orthorhombic YRhGa$_{4}$ intermetallic [Pmma, #51] was studied in r2SCAN, where its average atomic basin volume of yttrium from Bader analysis equals 16.1 Å^3, its average atomic basin volume of rhodium from Bader analysis equals 19.5 Å^3 and its average atomic basin volume of gallium from Bader analysis equals 17.6 Å^3.
Zr2GaN [P63/mmc] was studied in r2SCAN, where its R at λ = 450 nm equals 58 %, its R at λ = 550 nm equals 56 %, its R at λ = 633 nm equals 52 % and its R at λ = 650 nm equals 52 %.